amorphous SiO₂ with 4.1 F/nm², etch step (*O)SiF3 + Cl(g) → *O• + SiClF3(g) (Cl• breaking the last Si-O back bond, from the Si side; once the site has reacted with 2 HF), site with one Si atom initially bonded to three F (1.56, 1.57, 1.57 Å) and one O (1.60 Å), 1.45 nm² surface cell
functional: r²SCAN+rVV10
remark: not checked against measurements; one patch of a glass that a learned potential made; one site of one small amorphous model; the surface is metastable, as it has a lower form
energy change on desorption of the gaseous product: 0.55 eV

clean (110) surface of InP, etch step *PH2 + *PH → *P + PH3(g) (PH3 forming from PH2 and a neighbouring PH; once the site has reacted with 3 HBr), periodic surface cell, 1.47 nm² in area
functional: rev-vdW-DF2//r²SCAN+rVV10
remark: not checked against measurements; a better way to the gas may need less; other bonds change too; the reference surface relaxed to a lower form
energy change on desorption of the gaseous product: 0.94 eV